Crystal  Symmetry  Case  Functional  m_h* (harmonic average over directions) [m0]
monoclinic ordered Zn₀.₅Cd₀.₅S₀.₅Se₀.₅  Pm, No. 6  +1% uniaxial strain along [010]  GLLB-SC  0.332